Calculated properties

formula  symmetry  system  functional  remark  result
CaAg2(CO3)2  R-3  (01-15) surface, ending in O over O and O, from the bulk band edges  HSE  -  ionization potential 6.47 eV
LiCoF4(010) slab  P21/c  F termination above F and LiCo, from the bulk band edges  r²SCAN+U  -  ionization potential 9.86 eV
Fe3GeTe2 (iron germanium telluride)  P63/mmc  (0001) facet, Te termination above Fe  r²SCAN+rVV10  -  displacement of surface tellurium atoms away from the middle of the slab 0.00 Å
ordered Ga0.25Al0.75N(110) slab  P-43m  Al2N2 termination above GaAlN2, from the bulk band edges  HSE  -  ionization potential 6.79 eV
Pd3Zn5(110) slab  Cmmm  a half-occupied layer of Zn termination above Pd  r²SCAN  -  mean of the two principal surface stresses (tension positive) 1.4 N/m
ordered AgAlTe0.5S1.5  C2  small electron polaron  r²SCAN  no self-trapped carrier was found  polaron binding energy 0.00 eV
Ag3Co(CN)6 (silver cobalticyanide)  P-31m  (10-10) facet, a half-occupied layer of Ag termination above 2 N, from the bulk band edges  r²SCAN  -  ionization potential 6.70 eV
CoAl2O4  Fd-3m  (100) surface, ending in half a plane of Co over 2 O, from the bulk band edges  r²SCAN+U  -  ionization potential 5.64 eV
c-elemental silicon  -  complex of a S substitutional and a N substitutional  HSE  -  total magnetization for charge state q = +1 0 μ_B; total magnetization for charge state q = 0 1 μ_B
ZrTa2N  P4/nmm  -  r²SCAN  -  average volume per atom 15.4 Å3/atom
Pr3Pd6Sb5  Pmmn  palladium–antimony anti-site defect pair, charge: 0  r²SCAN  -  formation energy of a pair of neighbouring anti-site defects 1.71 eV
rhombohedral copper scandium oxide  -  substitutional Cl on the O site, at the defect's most favorable μ limit  r²SCAN with HSE06 band edges  further charges may be stable  formation energy E_f of the defect with charge +1 for a Fermi level at the top of the valence band 0.98 eV; formation energy E_f of the defect with charge -1 for a Fermi level at the top of the valence band 6.55 eV
W0.641Sn0.359S2  R3m  random mixed crystal  r²SCAN+rVV10  The semilocal gap was 0.05 eV narrower at other k-points than at the end members' valleys, so the gap is too wide by about that  E_f -0.49 eV per atom
wurtzite gallium mononitride  P63mc  complex of substitutional C on the Ga site and substitutional C on the Ga site  r²SCAN  -  transition level ε(+2/+3) measured from the VBM -0.27 eV; transition level ε(+1/+2) measured from the VBM 1.86 eV; transition level ε(0/+1) measured from the VBM 2.07 eV; transition level ε(-1/0) measured from the VBM 2.19 eV; transition level ε(-2/-1) measured from the VBM 2.47 eV
Hg0.636Mg0.364S  F-43m  random alloy  r²SCAN+rVV10  -  average Hg–S nearest-neighbor distance 2.55 Å; average Mg–S nearest-neighbor distance 2.45 Å
CeOs4B4  P42/n  (001) surface, ending in Os2B2 over Ce  r²SCAN  -  surface energy σ 3.14 J/m^2
Ba4Sn2O(001) slab  P21/m  Ba termination above Ba and SnO  r²SCAN  -  displacement of surface barium atoms away from the middle of the slab -0.14 Å
Yb5Pb3  P63/mcm  dilute S solute  r²SCAN  it replaces Pb; with a chemical potential of -0.84 eV for the replaced atom  solution enthalpy referenced to the pure solute element -2.92 eV
AgPtO2  P2/m  substitutional C on the O site, Wyckoff site 2n, x = 0.41, y = 0.5, z = 0.77, at equilibrium with the competing phases the compound would decompose into  r²SCAN with HSE06 band edges  further charges may be stable  formation energy E_f of the defect with charge 0 for a Fermi level at the top of the valence band 4.07 eV; formation energy E_f of the defect with charge -1 for a Fermi level at the top of the valence band 5.97 eV; formation energy E_f of the defect with charge -2 for a Fermi level at the top of the valence band 8.09 eV
fluorite-type cobalt disilicide  -  dilute substitutional B on the Si site  r²SCAN  with a chemical potential of -0.25 eV for the replaced atom  solution enthalpy referenced to the pure solute element 1.85 eV
Pd2Ag5Al  Pbam  -  r²SCAN  -  average volume per atom 16.2 Å3/atom
Ta3Te2  I4/mmm  -  r²SCAN+rVV10  -  smallest tantalum–tantalum separation d_min 2.87 Å; d_NN(Ta–Te) 2.89 Å
α-quartz SiO2  P3221  C on Si's site next to interstitial Cu  HSE  the host may rearrange around C_Si–Cu_i(-1); C_Si–Cu_i can rearrange into a lower defect  transition level ε(-1/0) measured from the VBM 5.20 eV; transition level ε(-1/0) measured down from the CBM 2.59 eV
RbNaS  P4/nmm  substitutional Ca on the Na site, at the defect's most favorable μ limit  r²SCAN+rVV10 with HSE06 band edges  further charges may be stable  formation energy E_f of the defect with charge +1 for a Fermi level at the top of the valence band -2.04 eV; formation energy E_f of the defect with charge 0 for a Fermi level at the top of the valence band 1.35 eV
quadruple perovskite LaCu3Fe4O12  -  -  r²SCAN+U  -  E_f -1.62 eV per atom
BaMg2PtAg(110) slab  I4mm  a half-occupied layer of Mg termination above BaPtAg  r²SCAN  -  surface energy σ 0.77 J/m^2
SrGa2As2  P2/m  substitutional Sn on the As site, Wyck. 2n, x/a = 0.26, y/b = 0.5, z/c = 0.53  HSE  -  transition level ε(-1/0) measured from the VBM 0.01 eV; transition level ε(-1/0) measured down from the CBM 0.81 eV
CsTaB2O6  Pmn21  Cs self-interstitial  r²SCAN with HSE06 band edges  further charges may be stable  ZPL (h⁺ capture at q = 0) 4.48 eV; reorganization energy for hole capture by the q = 0 defect 0.60 eV; average phonon energy for hole capture in charge state 0 110 meV; crossing-point barrier for nonradiative multiphonon hole capture by the center in charge state 0 6.34 eV; emission peak energy for radiative hole capture in charge state 0 3.89 eV; spectral width of the emission at T = 300 K (h⁺ capture, initial q = 0) 0.61 eV
MgCd4Te5  R3m  Li on Mg's site, in the growth that favours it most  r²SCAN+rVV10 with HSE06 band edges  -  defect formation energy with E_F halfway between the VBM and CBM 0.20 eV
VNiSi  Pnma  nickel–vanadium anti-site defect pair, charge: 0  r²SCAN  -  formation energy of a pair of neighbouring anti-site defects 1.86 eV
monoclinic hafnium(IV) oxide  P21/c  complex of substitutional Sn on the Hf site and substitutional S on the O site  r²SCAN  the host may rearrange around S_O–Sn_Hf(+6); S_O–Sn_Hf(+6) may not be converged; a level of S_O–Sn_Hf may be missing  transition level ε(+4/+6) measured from the VBM 0.15 eV
Sr3Pt2O6(001) slab  C2/c  Sr termination above O, from the bulk band edges  HSE  -  ionization potential 4.11 eV